Computed values

Within MACE-MPA-0 (machine-learned potential), rhombohedral CsInO2 (space group R-3m, #166) is found to have a lowest zone-centre optic mode frequency (negative when imaginary) of 56.53 1/cm.
Within DFT-PBEsol, tetragonal La2SbTe (space group P4/mmm, #123) is found to have a directionally averaged resistivity–mean free path product of 22.48 10⁻¹⁶ Ω m², a (ρλ)_ab of 22.48 10⁻¹⁶ Ω m², a (ρλ)_c of 22.47 10⁻¹⁶ Ω m², a Voigt-Reuss-Hill Poisson ratio ν_VRH of 0.281, a longitudinal acoustic velocity (polycrystalline average) of 3.926 km/s and a polycrystalline shear wave velocity of 2.167 km/s.
orthorhombic cobalt monogermanide (space group Pnma, #62) (under biaxial strain of -3% in the (010) plane, other dimensions fixed) was studied in DFT-PBEsol, where its lowest zone-centre optic mode frequency (negative when imaginary) equals 116.0 1/cm.
tetragonal Rb2CdF2Cl2 (space group I4/mmm, #139) (under an applied pressure of 3 GPa) was studied in PET-MAD-S 1.6+D3(BJ) (machine-learned potential) (remark: without LO-TO splitting), where its ω_max(Γ) equals 400 1/cm.
orthorhombic MgCd3S2Se2 (space group Fmm2, #42) was studied in DFT-r2SCAN, where its V/N equals 26.4 Å3/atom.
Within DFT-r2SCAN, HfTaNbMo3 (space group Cmm2) is found to have a λe-ph of 0.751 and an electronic mean free path ℓ at 300 K of 5.312 nm.
monoclinic YIn2Te2S2 (space group Cm, #8) was studied in DFT-r2SCAN, where its average distance from the Y site to its 3 nearest neighbors equals 2.730 Å.
trigonal YZr2N3 (space group P-3m1, #164) was studied in DFT-r2SCAN, where its heat of formation equals -1.97 eV per atom.